Simulation summary

| crystal | case | theory | remark | initial-state Zr 3d5/2 chemical shift referenced to the substrate signal [eV] |
|---|---|---|---|---|
| hydroxylated monoclinic ZrO2(-111), with 4.5 bridging OH per nm² | surface Zr atom (bonded to 6 O, and to N of the adsorbate; 1.5 Å below the adsorbate-free surface's top heavy atom; one of 2 alike) beside intact adsorbed Sn(NMe2)4, coverage 0.75 per nm² | r2SCAN ΔSCF on r2SCAN+rVV10 geometries | its lab check passed, but had no case like this; a bond of the surface opens; less sure for a transition metal in a compound | -0.07 |